Computed values

vdW-DF2 gives NH3 on the bare Ta-terminated θ-TaN(0001) surface (coverage 1.12 per nm², intact) (remark: the surface is metastable, as it has a lower form) a shortest bond from adsorbate N to surface Ta of 2.36 Å.